Simulation summary

According to PBEsol, the (110) surface of ScInZnSe3 in Cmcm (7.5 Å film) has an electron affinity of 3.60 eV.
At the PBEsol level, the (100) surface plane of La2MgSiO6 in I4/m, tetragonal (8.0 Å film) shows an electron affinity of 2.36 eV.
According to MS0, a two-dimensional crystal of thallium copper selenide TlCuSe in P4/nmm, tetragonal (1 layer) has an electron affinity of 2.39 eV.
According to HSE06, the (100) surface plane of potassium gold chloride KAuCl2 in C2/m, monoclinic (12.2 Å film) has an electron affinity of 2.19 eV.
According to LDA, a two-dimensional crystal of ZrSHCl in R3m, rhombohedral (1 layer) (remark: doubtful) has an electron affinity of 4.83 eV.
According to HSE06, a Cl(S) center (site 2 of 6) in a sheet of MoW4S6Te4 (1 in 18) (remark: doubtful) has an electron affinity of 3.53 eV.
According to LDA+U, the (001) surface plane of Pb2UTeO8 in P2_1/c, monoclinic (4.0 Å film) has an electron affinity of 3.61 eV.
According to r²SCAN+D3(BJ), a two-dimensional crystal of Hf2S3Te in Pm, monoclinic (1 layer) has an electron affinity of 4.93 eV.